DFT results

[HSE06-D3(BJ)//r2SCAN+rVV10] fluorinated monoclinic ZrO2(-111), with 18.0 F per nm², reaction Zr* + F* + Sn(acac)2(g) → Zr(acac)* + SnF(acac)(g) at a top Zr atom (originally bonded to already come out onto the surface, 6.4 Å from its site, and has 6 F), in a rebuilt form of the surface, 1.33 nm² cell (remark: not checked against measurements; includes a rearrangement of the surface; the surface has many rebuilt forms, and lower ones may exist; the surface is metastable, as it has a lower form): reaction energy of the ligand uptake step = -1.25 eV
[RPBE//r2SCAN+rVV10] F-terminated β-Ga2O3(010) (11.6 F/nm²), reaction Ga* + F* + HBr(g) → GaBr* + HF(g) at a top Ga atom (originally bonded to 3 F and 2 O), 1.37 nm² surface cell (remark: not checked against measurements; the surface is metastable, as it has a lower form): reaction energy of the ligand uptake step = -0.39 eV